Task: estimate the DFT-HSE06 result for a Ga vacancy next to a S dopant on an As site in zinc-blende gallium monoarsenide (charge 0, spin 1, about Cs symmetry, nucleus: As with 3 Ga at 2.44 to 2.46 Å, with the most spin, mean of 2 alike) (remark: the ground state is unsure).
Answer: quadrupole coupling eQVzz/h of ⁷⁵As 80.8 MHz, field-gradient asymmetry η 0.25, net spin on the atom (in its Voronoi cell) 0.449 electrons, net s spin on the atom (in its PAW sphere) 0.021 electrons and net p spin on the atom (in its PAW sphere) 0.224 electrons

Task: estimate the RPBE//r2SCAN+rVV10 result for a neutral C atom on As's site in clean GaAs(001)-c(4×4)β, strained by −3.0% in its plane (1.20 nm² cell) (remark: r2SCAN+rVV10 missed its lab check).
Answer: segregation energy from the eighth atomic layer to the top atomic layer (negative if favourable) 0.89 eV, segregation energy from the eighth atomic layer to the second atomic layer (a fourfold site next to two anions) (negative if favourable) 0.26 eV, segregation energy from the eighth atomic layer to the second atomic layer (a threefold site next to one anion) (negative if favourable) 0.58 eV, segregation energy from the eighth atomic layer to the fourth atomic layer (negative if favourable) -0.37 eV and segregation energy from the eighth atomic layer to the sixth atomic layer (negative if favourable) -0.01 eV

Q: What does DFT (LDA) give for AlN:Mg,Zr (8.33 and 8.33 cat%, respectively), layered hexagonal structure with the layers fixed flat (clamped to the wurtzite phase's (0001) plane at +2% biaxial strain, one quasi-random Al40Mg4Zr4N48 cell) (remark: not checked against measurements)?
A: The energy relative to the wurtzite film is 160.6 meV per formula unit.

Task: estimate the r2SCAN+rVV10 result for the band of the antisymmetric C-H stretch of CH3 bonded to Si (6 modes per cell) at the reacting site after the step N-H* + SiMe3(NMe2) → N-SiMe3* + HNMe2 on β-Si3N4(10-10) with 4.5 NH2/nm² and 4.5 NH/nm² (1.3 nm² cell) (remark: the product may have lower forms).
Answer: mean length of the stretching bonds 1.094 Å and Cartesian force constant between the bond's two atoms (along the bond) 30.0 eV/Å²

Task: estimate the r2SCAN+rVV10 result for the reaction PH3(g) → PH2* + H* (dissociative adsorption; PH2 goes to the In atom and H to the Sb atom) at two bonded surface atoms (bare In and bare Sb) on InSb(110) clean surface (1.80 nm² cell).
Answer: Bader charge of the reacting Sb atom at the transition state -0.37 e, Bader charge of the reacting In atom at the transition state 0.58 e, Bader charge of the reacting P atom at the transition state 0.78 e and Bader charge of the reacting H atom at the transition state -0.08 e

Task: estimate the r2SCAN on HSE06 geometries result for a Ga substitutional next to an Au substitutional in diamond cubic elemental silicon (space group Fd-3m) (charge 0, spin 1, about C3v symmetry, nucleus: Si with 4 Si at 2.34 to 2.36 Å, 3.91 Å from the atom with the most spin, mean of 6 alike) (remark: the ground state is unsure; the isotropic part lacks core polarization).
Answer: isotropic ²⁹Si hyperfine coupling a -6.24 MHz and axial ²⁹Si hyperfine coupling b (A∥ = a + 2b) -1.88 MHz

Task: estimate the PBEsol on r2SCAN geometries result for Ga diffusing by the vacancy mechanism in gold dialuminide (AuAl2) (space group Fm-3m) (on Al's site, paired with a vacancy of Al) (remark: not checked against measurements).
Answer: solute-vacancy binding energy (positive if they attract) 0.08 eV

Q: What does PBEsol on r2SCAN geometries give for Be migration by the vacancy mechanism in Mo3Al (space group Pm-3n) (starting from Be on Mo's site and a vacancy of Mo, whose lowest pair has Be moved to Al's site, rich limits set by the pure elements or spontaneous vacancies, ignoring other compounds) (remark: the same calculation in r2SCAN missed its lab check; an upper bound; diffusion in real samples may be far faster)?
A: The activation energy of diffusion with equilibrium vacancies (Mo-rich) is 5.44 eV and the activation energy of diffusion with equilibrium vacancies (Al-rich) is 5.12 eV.

Task: estimate the transition-state theory on r2SCAN+rVV10 result for a single Ta adatom on bare CoSi2(111), ending in a Si-Co-Si trilayer (remark: this method missed its lab check on barriers).
Answer: rate per path of hopping in the easiest direction (25 °C) 4.1e-31 s⁻¹, rate per path of hopping in the easiest direction (100 °C) 1.8e-22 s⁻¹, rate per path of hopping in the easiest direction (250 °C) 1.4e-12 s⁻¹ and rate per path of hopping in the easiest direction (400 °C) 4e-07 s⁻¹

Task: estimate the r2SCAN+rVV10 result for a C atom (bonded to 3 H and N; one of 8 alike) of intact adsorbed Zr(NMe2)4 on 4H-SiC(0001):OH (all top Si atoms singly terminated) (coverage 1.02 per nm²) (remark: an idealized termination; at best metastable, as a reacted form is lower).
Answer: shortest bond length C-H 1.09 Å, longest bond length C-H 1.10 Å, bond length C-N 1.45 Å and height above the adsorbate-free surface's top heavy atom 2.7 Å

Task: estimate the RPBE at r2SCAN's lattice result for an interstitial H atom next to a P dopant on a Te site in sphalerite-type cadmium(II) telluride (charge 0, C3v symmetry, local vibrational mode: the highest of 4, mainly a stretch of P-H) (remark: the structure may be metastable in r2SCAN).
Answer: harmonic wavenumber (64-site cell, one k-point) 2267 cm-1

Task: estimate the harmonic transition-state theory on RPBE//rev-vdW-DF2 result for the reaction SiF3I* → SiF3* + I* on Si-terminated ZrSi2(021) (axes c < a < b) (remark: the saddle is mainly another motion than the bond's breaking).
Answer: log10 of the backward rate constant in s⁻¹ (300 °C, per site at unit coverages) -2.1 and log10 of the reaction probability per collision from the gas (300 °C) -8.3